Simulation summary

At the r2SCAN+rVV10 level, the (001) surface of Sc5O7 (C2/m) shows a γ_surf of 1.36 J m⁻².

At the r2SCAN+rVV10 level, the (110) surface of Sc4ZrO (C2/c) shows a γ_surf of 1.56 J m⁻².

At the r2SCAN+rVV10 level, the (100) surface of Hf7WN8 (Fm-3m) shows a γ_surf of 1.91 J m⁻².

At the r2SCAN meta-GGA level, the (010) surface of Ba8AlRh7F40 (P-1) (remark: may be polar) shows a γ_surf of 0.58 J m⁻².

At the r2SCAN meta-GGA level, trigonal AlGe₃Mo₂(101̄0) surface (P3₂12, trigonal) shows a γ_surf of 1.82 J m⁻².

According to r2SCAN+rVV10, the (100) surface of PtIn32As7P24 (Cmm2) has a γ_surf of 0.79 J m⁻².

At the r2SCAN+rVV10 level, the (0001) surface of AgNb4S8 (R3m) (another cut) shows a γ_surf of 0.22 J m⁻².

At the r2SCAN meta-GGA level, cubic In₂O₇V₂(331) surface (Fd3̄m, cubic) shows a γ_surf of 0.87 J m⁻².

At the r2SCAN meta-GGA level, orthorhombic As₂Th(101) surface (Pnma, orthorhombic) shows a γ_surf of 1.09 J m⁻².

At the r2SCAN meta-GGA level, the (110) surface of SnGe4O9 (C2) (remark: may be polar) shows a γ_surf of 0.99 J m⁻².

According to DFT (PBEsol), trigonal CCuNb₂S₂(101̄2) surface (P3m1, trigonal) has a γ_surf of 1.00 J m⁻².

According to r2SCAN+rVV10, orthorhombic AsGeY₂(111) surface (Cmcm, orthorhombic) has a γ_surf of 1.01 J m⁻².

According to r2SCAN meta-GGA, cubic LuRh₂Tl(110) surface (Fm3̄m, cubic) has a γ_surf of 1.33 J m⁻².

According to r2SCAN meta-GGA, monoclinic ordered CuGa₀.₂₅Al₀.₇₅S₂O₈(100) surface (C2/m, monoclinic) has a γ_surf of 0.39 J m⁻².

According to r2SCAN meta-GGA, tetragonal Ba₂Ge₂O₇Zn(101) surface (P4̄2₁m, tetragonal) has a γ_surf of 0.81 J m⁻².

At the r2SCAN meta-GGA level, the (10-2) surface of Mg4Mn5Te3O18 (P-1) shows a γ_surf of 1.12 J m⁻².

At the r2SCAN meta-GGA level, monoclinic Mg₂Te₃Zn(010) surface (Cc, monoclinic) shows a γ_surf of 0.34 J m⁻².

According to r2SCAN+D4, the (102) surface of Ag4Ta7NbF48 (P1) has a γ_surf of 0.17 J m⁻².

At the r2SCAN meta-GGA level, B33 PdZr(001) surface shows a γ_surf of 1.84 J m⁻².

At the r2SCAN+rVV10 level, cubic Sn₁₅Te₁₆V(211) surface (Im3̄m, cubic) shows a γ_surf of 0.40 J m⁻².

According to r2SCAN+U, trigonal IKNiO₆(21̄1̄2) surface (P312, trigonal) (nonmagnetic calculation) has a γ_surf of 0.70 J m⁻².

According to DFT (PBEsol), orthorhombic BNi₃(201) surface (Pnma, orthorhombic) (nonmagnetic calculation) has a γ_surf of 2.71 J m⁻².

At the r2SCAN meta-GGA level, hexagonal LaSi₃Ta(0001) surface (P6₃/mmc, hexagonal) shows a γ_surf of 1.61 J m⁻².

According to r2SCAN+rVV10, orthorhombic Ag₃CsNd₂Te₅(010) surface (Cmcm, orthorhombic) has a γ_surf of 0.39 J m⁻².

At the r2SCAN meta-GGA level, orthorhombic AlOsZr(111) surface (Amm2, orthorhombic) shows a γ_surf of 2.22 J m⁻².

At the RPBE level, the (321) surface of Pd16S7 (I-43m) shows a γ_surf of 0.72 J m⁻².

According to r2SCAN+rVV10, monoclinic AgSbTe(201) surface (C2/m, monoclinic) has a γ_surf of 0.40 J m⁻².

At the r2SCAN meta-GGA level, the (331) surface of NiRhBe2 (Fm-3m) (no spin) shows a γ_surf of 2.91 J m⁻².

According to r2SCAN meta-GGA, trigonal Ge₂LaMgNi₂(101̄2) surface (P3̄m1, trigonal) (nonmagnetic calculation) has a γ_surf of 1.08 J m⁻².

According to r2SCAN+rVV10, tetragonal Ag₂SiTe₄Zn(001) surface (I4̄2m, tetragonal) has a γ_surf of 0.41 J m⁻².

According to r2SCAN+rVV10, the (100) surface of Nb2C (Pnma) has a γ_surf of 3.61 J m⁻².

According to r2SCAN+rVV10, tetragonal CuIn₂PS₂(001) surface (I4̄m2, tetragonal) has a γ_surf of 0.43 J m⁻².